Computed values

N$_{4}$Sm$_{2}$TbY [P2/m] by DFT (r2SCAN) -> formation energy per atom -1.84 eV atom⁻¹